DFT results

We ran r2SCAN meta-GGA on the (11-20) surface of RuIr3 (R-3m, No. 166) (film thickness 6.7 Å) and found that its surface energy per unit area is 3.1 J/m^2. We ran mBEEF on hP16-WB3 (P63/mmc) and found that its DOS near EF (about ±0.4 eV) is 0.080 states/eV per atom.